LDA run on Hg3SSe2 (I-4m2) finished: volume = 27 Å³/atom
PET-OMAD-S (machine-learned potential) run on W₅TaTi₂ (C2/m, monoclinic) finished: volume = 16 Å³/atom